DFT results

Within DFT (r2SCAN), an O atom (bonded to 3 Ga at 1.85 to 1.89 Å) (the higher in coupling of 2 such) in amorphous Ga2O3 (defect-free, quenched sample 8) (remark: such values missed their lab check; a learned potential made the glass) is found to have a ¹⁷O C_Q of 6.38 MHz and an EFG asymmetry parameter η of 0.31.
the third transition state in the aqueous oxidation of the Si-Si bond of Si(OH)3-SiH2PH2 (a cluster model of phosphorus-doped silicon) by H2O2 (3 further explicit waters, etchant at 1 mol/L, multistep oxidation; at this point: Si-O forms, Si-Si breaks, O-O breaks and 2 H transfers) was studied in B3LYP-D4/C-PCM, where its internuclear distance of the scissile Si–Si bond to the leaving group equals 2.454 Å and its abs(ν_imag) equals 448 cm-1.
pyridine adsorbed on bare β-Si3N4(10-10) (coverage 0.76 per nm², intact) was studied in RPBE-D3//r2SCAN+rVV10 (remark: not checked against measurements; the gap nearly closes, so it's sensitive to the cell and method; a bond of the surface opens), where its E_ads (negative for stable adsorption) equals -2.47 eV.
a substrate-free Hf0.5Zr0.5O2 film 8 cation layers thick, cut parallel to the (101) plane of the monoclinic P21/c crystal (Hf and Zr in alternate planes, with 2 H2O taken up on each face per 41 Å² cell) was studied in r2SCAN+rVV10 (remark: not checked against measurements), where its mean QTAIM charge of the cations in cation plane 1 from the surface (top and bottom averaged) equals 2.64 e, its mean QTAIM charge of the cations in cation plane 2 from the surface (top and bottom averaged) equals 2.68 e, its mean QTAIM charge of the cations in cation plane 3 from the surface (top and bottom averaged) equals 2.66 e and its mean QTAIM charge of the cations in cation plane 4 from the surface (top and bottom averaged) equals 2.67 e.
Within DFT (r2SCAN), interstitial O paired with F sitting off-centre in the Ru vacancy in RuAl (ruthenium aluminide) (Pm3̄m) (CsCl type structure, 108-site supercell, 2.60 Å apart, sharing no host neighbours, F beside 2 Al, O beside 2 Al) (remark: not checked against measurements; may include binding to the vacancy beside F) is found to have a binding energy Eb (positive values indicate an attractive interaction) of 1.216 eV.
ZnTe (F-43m) with Br on 1.56% of the Te sites (2.8×10²⁰ cm⁻³) (periodic array of neutral dopants, at the undoped r2SCAN+rVV10 lattice, no spin-orbit coupling) was studied in LAK on r2SCAN geometries (remark: not checked against measurements), where its valence-band shift ΔEv relative to the undoped crystal, aligned at the host cores equals -0.029 eV, its band-unfolding weight of the VBM state equals 97 %, its percentage contribution of bromine to the valence band maximum (VBM) equals 0.2 %, its ΔEC on doping (host-core aligned) equals -0.175 eV, its CBM spectral weight equals 62 % and its fraction of the conduction band edge state on bromine equals 3.4 %.
Within r2SCAN+rVV10, the band of the torsion of OH bonded to Ti (mixed with the bend of OH bonded to Ti; the higher in wavenumber of 2 such; one mode per cell) on anatase TiO2(001) with a terminal OH density of 4.7 nm⁻² (1.3 nm² cell) (remark: the real surface's full reconstruction is left out) is found to have a proportion of the band due to the named motion of 56 %.
Within r2SCAN+rVV10, the band of the bend of OH bonded to Si (mixed with the Si-O stretch of OH bonded to Si; motion of the slab's own bonds; the 2nd highest in wavenumber of 3 such; one mode per cell) at the reacting site before the step Ge-O-H* + Hf(NMe2)4 → Ge-O-Hf(NMe2)3* + HNMe2 (earlier: GeCl4 binds at O-H and loses Cl as HCl, then H2O replaces the grafted group's Cl with OH, releasing HCl (three times)) on α-cristobalite SiO2(101) with 4.9 single silanols per nm² (1.6 nm² cell) (remark: such values missed their lab check in r2SCAN+rVV10) is found to have a ν̃_harm of 1004 cm-1.
A Hf atom (in C9H24HfN3; bonded to 3 N, and to 2 O of the surface) of reacted Hf(NEtMe)4 (split into C9H24HfN3 (on Mo and O) and C3H8N (on Mo)) on O-covered Mo(110) (0.50 ML, threefold sites, 2×1) (coverage 0.55 per nm²) was studied in RPBE ΔSCF on r2SCAN+rVV10 geometries (remark: its lab check passed, but had no case like this; its calibration, in a metal, may not carry over; other products may be lower; less sure for a transition metal in a compound), where its EB(Hf 4f7/2) (EF = 0, calibrated to one experimental line) equals 15.47 eV.
Within DFT (r2SCAN), an Ir atom dissolved interstitially in amorphous HfAl2O5 (charge +1, mean over cells) (remark: a learned potential made the glass; an electronic state is unsure) is found to have a Bader charge of Ir at the transition state of migration of 0.39 e, a net spin moment at the migration saddle point of 1 Bohr magnetons, a nearest-neighbor distance of Ir at the transition state of migration of 1.99 Å and a distortion energy of the amorphous matrix at the saddle point for migration of 2.40 eV.
The band of the Al-N stretch of NH2 bonded to Al (mixed with the motion of the slab's own bonds; the lower in wavenumber of 2 such; 5 modes per cell) at the reacting site before the step N-H* + MoO2Cl2 → N-MoO2Cl* + HCl on AlN(10-10) surface with each top-layer Al capped by one NH2 and each top-layer N by one H (0.9 nm² cell) was studied in DFT (PBEsol) (remark: not checked against measurements), where its IR intensity per cell from the dynamic dipole normal to the surface equals 0.2 km/mol.
Within optB88-vdW//rev-vdW-DF2, the reaction Al(iPr-amd)(C2H5)* → Al(iPr-amd)* + C2H5* on Al/Cu-terminated η2-CuAl(001) (axes b < c < a) (iPr-amd: N,N'-diisopropylacetamidinate) (remark: the same calculation in rev-vdW-DF2 missed its lab check) is found to have an activation energy (Ea) relative to the adsorbed reactant state of 1.15 eV.
One triplet O2 molecule in a-HfAl2O5 (at one cell's lowest site, centred 0.89 Å from the nearest atom of the undisturbed glass, closest contact O to Hf 2.43 Å) was studied in rev-vdW-DF2 on r2SCAN+rVV10 geometries (remark: not checked against measurements; a learned potential made the glass; bonds of the glass change; the search can miss sites where the gas takes an electron or reacts), where its incorporation energy E_inc (free-gas reference, negative means bound) equals 0.70 eV.
the reaction MoO2Cl2(g) + 10 SiH2Cl2(g) → MoSi2(s) + 5 SiHCl3(g) + SiCl2(g) + 2 SiO(g) + 5 H2(g) + 5 HCl(g) was studied in optB88-vdW//rev-vdW-DF2 (remark: this method missed its lab check, putting depositions too far uphill), where its reaction energy (electronic) equals 5.64 eV, its reaction Gibbs energy at 200 °C with all gaseous species at partial pressures of 1 bar equals 1.49 eV, its reaction Gibbs energy at 300 °C with all gaseous species at partial pressures of 1 bar equals 0.71 eV and its reaction Gibbs energy at 400 °C with all gaseous species at partial pressures of 1 bar equals -0.08 eV.
An ordered monolayer of the alkyne C8H6 (R-C≡CH → RCC* + ½ H2, R = phenyl) on Ta(110) (clean surface) was studied in optB88-vdW on rev-vdW-DF2 geometries (remark: this kind of calculation missed its lab check), where its grafting density σ with minimum energy per molecule (σ = 3.72, 4.35 or 5.21) equals 3.72 molecules/nm².
Within r2SCAN+rVV10, a surface Hf atom (bonded to 6 O, and to N of the adsorbate; 1.5 Å below the adsorbate-free surface's top heavy atom; one of 2 alike) beside intact adsorbed W(NtBu)2(NMe2)2 on monoclinic HfO2(-111) hydroxylated to 2.3 bridged and 2.3 terminal OH groups/nm² (coverage 0.57 per nm²) (remark: at best metastable, as a reacted form is lower) is found to have a smallest bond length d(Hf–O) of 2.02 Å, a longest Hf–O bond of 2.28 Å and a d(Hf–N_ads) of 2.31 Å.
A Ga atom (bonded to 4 O; 3.24 Å from the defect) at an O vacancy with one H 3.9 Å away (charge -1; as H on metal; the missing O was bonded to 2 Ga and 1 Zn; the metals nearest to the vacant site are Zn at 1.2 Å, Ga at 1.8 Å, Ga at 2.2 Å, Zn at 3.1 Å and Zn at 3.6 Å) in amorphous In-Ga-Zn-O (In:Ga:Zn = 1:3:2) was studied in DFT (r2SCAN) (remark: not checked against measurements; a learned potential made the glass; metals trap two of the electrons, and in HSE06 such forms are almost never as stable as charge +1; includes a lasting rearrangement of the glass; without the cell's charged background, about 0.2 eV higher per unit of positive charge; with the core hole its sign may differ), where its Ga 1s binding energy shift without final-state effects, relative to the Ga average in the defect-free film equals -0.10 eV and its Ga 1s binding energy shift in the initial-state approximation, relative to the same atom without the defect equals 0.05 eV.
Within PBEsol ΔSCF on r2SCAN geometries, P at the Si position adjacent to Ti at the Si position in 4H-silicon carbide (4H polytype, charge +1, on the Si site with 4 C at 1.88 to 1.89 Å, atom: P with 4 C at 1.78 to 1.83 Å, part of the defect) (remark: such values missed their lab check, which had only other elements) is found to have a P 2p core-level binding energy shift relative to substitutional P on the Si site in charge state +1 of -0.07 eV.
Within r2SCAN ΔSCF on r2SCAN+rVV10 geometries, a Xe atom (no bond to the surface) of reacted XeF2 (split into Xe (with no bond to the surface) and 2 × F (on Si)) on Si(100)-(2×1) slab with one NH2 at the same end of every dimer in a row and one H at the opposite end (coverage 0.85 per nm²) (remark: not checked against measurements; other products may be lower) is found to have a ΔBE(Xe 3d5/2) vs. gas-phase XeF2 (reference Xe bonded to 2 F) of -4.49 eV, a Xe 3d5/2 BE shift, initial-state part (reference: Xe bonded to 2 F in gas-phase XeF2) of -3.44 eV and a core-hole screening part of the Xe 3d5/2 CLS relative to Xe coordinated to 2 F in an isolated XeF2 molecule of -1.05 eV.
Si2Cl6* dissociation to SiCl2SiCl3* + Cl* on the (10-12) face of Si-terminated TaSi2 carrying 6.5 CH3O per nm² (1.53 nm² cell) was studied in optB88-vdW//rev-vdW-DF2 (remark: the same calculation in rev-vdW-DF2 missed its lab check on clean surfaces' barriers; the surface itself rearranges; the barrier may be too low, as DFT didn't follow the whole path), where its activation energy (Ea) relative to the adsorbed reactant state equals 1.14 eV and its transition-state level on the energy profile, with the gas-phase reactant as zero equals 0.56 eV.
Within HSE06-D3(BJ)//r2SCAN+rVV10 with a ωB97M-V cluster correction, the reaction PCl3(g) → PCl2* + Cl* (dissociative adsorption) at the two atoms of one dimer (bare Ge and bare Ge) on otherwise H-covered Ge(001)-2×1 (2.56 nm² cell) (remark: r2SCAN+rVV10 missed its lab check on barriers; a higher saddle may lie on the way) is found to have an activation energy with respect to the adsorbed reactant of 0.85 eV, an ETS relative to separated reactants of -0.04 eV, an Ea,rev of 2.44 eV and an energetic span δE, max(Ej − Ei) with state j after state i of 0.85 eV.
CH3CH(C)NCHCNC(CH2)CH2(a) → CH3CH(C)NCHCNC(CH)CH2(a) + H(a) on the Ni(111) facet was studied in harmonic transition-state theory on RPBE//rev-vdW-DF2, where its base-10 logarithm of the per-site reverse rate constant in s⁻¹ at 300 °C and unit coverages equals 7.5.
Ni on In's site in zinc-blende InP (F-43m) (charge -1, 2 unpaired electrons) was studied in r2SCAN + T-matrix (remark: not checked against measurements; the defect's scattering is probably a little low; a charged defect's resonance can depend on the cell's size; leaves out scattering by the defect's spin or reorientation), where its lowest resonant phonon-scattering frequency, sharp or broad, from the scattering phase shifts equals 2.4 THz.
A N-on-O antisite adjacent to an O-on-N antisite in sinoite (disilicon dinitride oxide) (in its lowest form at each charge) was studied in DD-r2SCAN (remark: not checked against measurements), where its lowest principal value of the force dipole tensor at defect charge q = -2, Fermi level at the top of the valence band (positive when it dilates the crystal) equals -4.8 eV, its intermediate principal component of the defect elastic dipole in charge state -2, Fermi energy at the valence-band maximum, positive for a defect that expands the host equals 0.1 eV and its largest elastic dipole eigenvalue at charge -2, Fermi energy at the valence-band maximum (positive if the lattice expands) equals 9.1 eV.
perovskite BaTiO3:La,Sc (4 La_Ba + 4 Sc_Ti per 8 f.u.) (one quasi-random cell, stress-free, space group Cc, pseudocubic axes a ≤ b ≤ c) was studied in r2SCAN+rVV10 (remark: not checked against measurements; the cell is polar, so this may be a frozen ferroelectric's response; includes local shifts around the defects), where its ionic dipole moment per unit volume from formal charges equals 15.1 μC/cm2.
Within DFT (r2SCAN), a free-standing 0.43 nm thick (111) film of OsAl (Pm-3m) (5 atomic layers, both faces Al-terminated) (remark: magnetic here, unlike the bulk, perhaps spuriously; functionals differ widely on its moments) is found to have a largest atomic moment, m_max of 0.52 Bohr magnetons, a minimum atomic magnetic moment m_min (negative when opposite to the largest moment) of -0.01 Bohr magnetons and a net magnetic moment per 5-atom cell (sum of atomic moments) of 1.02 Bohr magnetons.
Within LAK on r2SCAN geometries, an O atom (bonded to 1 In and 2 Ga; 2.79 Å from the defect) at an O vacancy holding one H (charge +1; as H on metal; the missing O was bonded to 2 In and 1 Ga; nearest metals Ga at 1.8 Å, In at 2.1 Å, In at 2.6 Å, In at 3.2 Å and In at 3.7 Å) in amorphous In-Ga-Zn-O (In:Ga:Zn = 3:1:1) (remark: such values missed their lab check; a learned potential made the glass) is found to have a ¹⁷O C_Q of 3.44 MHz.
A Ga atom (bonded to 4 O; 3.93 Å from the defect) at an O vacancy with one H 6.0 Å away (charge -1; as H on metal; the missing O was bonded to 1 In and 2 Ga; the metals nearest to the vacant site are In at 2.0 Å, Zn at 2.3 Å, Ga at 2.5 Å, Ga at 3.0 Å and In at 3.1 Å) in amorphous In-Ga-Zn-O (In:Ga:Zn = 2:3:1) was studied in DFT (r2SCAN) (remark: such values missed their lab check; a learned potential made the glass; it may ionize in a larger cell; metals trap two of the electrons, and in HSE06 such forms are almost never as stable as charge +1), where its ⁷¹Ga quadrupolar coupling constant C_Q equals 12.5 MHz and its EFG asymmetry parameter η equals 0.63.
The reaction Cu* + 2 Cl* + 2 H2O(g) → Cu vacancy + Cu(OH)2(g) + 2 HCl(g) at a top Cu atom (originally bonded to 4 Cl) on CuCl2(001) (1.67 nm² cell) was studied in RPBE//r2SCAN+rVV10 (remark: r2SCAN+rVV10 missed its lab check on which materials etch; a lower magnetic state may exist; a structure isn't fully relaxed; its electronic state is in doubt), where its overall reaction energy per atom removed equals 2.75 eV.
Within hybrid DFT (HSE06), hydrogen interstitial close to the amorphous La2O3/amorphous HfO2 interface (1.2 Å into the amorphous La2O3 from interface 1, bonded to 1 O at charge +1, bonded to 3 La at charge -1) (remark: one site in one model; the H stays a proton, with its electrons on the stack's own atoms; this method missed its lab check) is found to have an isotropic La-139 hyperfine coupling constant of the atom with the largest spin density, charge state 0 of 203.9 MHz.
the reaction HCOOH* → HCO* + OH* on Rh(111) precovered with 2.5 Me-amd per nm² (1.57 nm² cell, Me-amd: N,N'-dimethylacetamidinate) was studied in rev-vdW-DF2 (remark: the barrier may be too high, as the path starts above the reactants' lowest state), where its length of the breaking C-O bond in the transition state equals 2.13 Å, its abs(ν_imag) at the TS, rigid slab equals 147 cm-1, its net Bader charge of the adsorbate at the transition state equals -0.70 e and its ZPE(TS) − ZPE(reactant state) equals -0.05 eV.
a Pca2_1 ZrO2 (010) slab in vacuum (6 cation layers) (polar axis c, with 1 NH3 taken up on each face per 27 Å² cell) was studied in r2SCAN+rVV10 (remark: not checked against measurements; the bare film is only metastable), where its E_ads per NH3 on the clean slab (negative if exothermic) equals -1.590 eV.